Simulation summary

ordered AgI<sub>0.8</sub>Cl<sub>0.2</sub> in No. 160
functional: r2SCAN+rVV10 shifted to the HSE06 gap
n(0): 2.11
electronic contribution to the dielectric constant: 4.47
real refractive index (589 nm): 2.25
optical anisotropy Δn in the long-wavelength limit: 0.014
birefringence at a wavelength of 589 nm: 0.013
E<sub>onset</sub> (direct absorption, α = 1/μm): 2.27 eV

CaCrO<sub>4</sub>·H<sub>2</sub>O in No. 61
functional: r2SCAN shifted to the HSE06 gap
n(0): 1.94
electronic contribution to the dielectric constant: 3.76
real refractive index (589 nm): 2.01
optical anisotropy Δn in the long-wavelength limit: 0.063
birefringence at a wavelength of 589 nm: 0.068
Abbe number V<sub>d</sub>: 19

RaSeS<sub>2</sub> in No. 113
functional: r2SCAN+rVV10 shifted to the HSE06 gap
n(0): 2.45
electronic contribution to the dielectric constant: 5.98
real refractive index (589 nm): 2.61
optical anisotropy Δn in the long-wavelength limit: 0.081
birefringence at a wavelength of 589 nm: 0.109
E<sub>onset</sub> (direct absorption, α = 1/μm): 2.62 eV

NaCdVO<sub>4</sub> in No. 63
functional: r2SCAN shifted to the HSE06 gap
n(0): 1.94
electronic contribution to the dielectric constant: 3.77
real refractive index (589 nm): 1.99
optical anisotropy Δn in the long-wavelength limit: 0.046
birefringence at a wavelength of 589 nm: 0.048
Abbe number V<sub>d</sub>: 27

B2 TlBr
functional: r2SCAN+rVV10 shifted to the HSE06 gap
n(0): 2.40
electronic contribution to the dielectric constant: 5.77
real refractive index (589 nm): 2.58
E<sub>onset</sub> (direct absorption, α = 1/μm): 2.50 eV
calculated absorption onset energy minus bandgap: 0.03 eV
E<sub>onset</sub> (direct absorption, α = 10/μm): 3.50 eV
observed: refractive index 2.35 (at 5000 nm), electronic permittivity 5.4 (square of refractive index)

PaPuO<sub>6</sub> in No. 87
functional: r2SCAN shifted to the HSE06 gap
n(0): 2.17
electronic contribution to the dielectric constant: 4.72
real refractive index (589 nm): 2.31
optical anisotropy Δn in the long-wavelength limit: 0.043
birefringence at a wavelength of 589 nm: 0.035
E<sub>onset</sub> (direct absorption, α = 1/μm): 3.16 eV

NiCl3 in P312
functional: r2SCAN+U+rVV10 shifted to the HSE06 gap
n(0): 2.47
electronic contribution to the dielectric constant: 6.08
real refractive index (589 nm): 3.14
optical anisotropy Δn in the long-wavelength limit: 0.115
birefringence at a wavelength of 589 nm: 0.071
E<sub>onset</sub> (direct absorption, α = 1/μm): 1.89 eV

Mn<sub>8</sub>O<sub>13</sub>F<sub>3</sub> in No. 6
functional: r2SCAN+U shifted to the HSE06 gap
n(0): 3.17
electronic contribution to the dielectric constant: 10.1
real refractive index (589 nm): 2.40
optical anisotropy Δn in the long-wavelength limit: 0.838
birefringence at a wavelength of 589 nm: 1.059
E<sub>onset</sub> (direct absorption, α = 1/μm): 0.85 eV